Simulation summary

| Formula | Case | Theory | Remark | Result |
|---|---|---|---|---|
| bare WC(0001), ending in W | ordered monolayer of the amine C8H19N (R-NH2 → RNH2*, R = octyl), 3.9 molecules per nm², 2 per cell | r²SCAN+rVV10 on rev-vdW-DF2 geometries | not checked against measurements | reaction energy per molecule (from the uncoated surface and the gas, negative if favourable) -1.82 eV; work function of the uncoated surface 5.15 eV |
| pristine TiN(100) | ordered monolayer of the sulfonic acid C10H5F17O3S (R-SO3H → RSO3* + ½ H2, R = 1H,1H,2H,2H-perfluorodecyl), coverage 3.2 molecules nm⁻², 2 per surface cell | optB88-vdW on rev-vdW-DF2 geometries | not checked against measurements | reaction energy per molecule (from the uncoated surface and the gas, negative if favourable) -4.02 eV |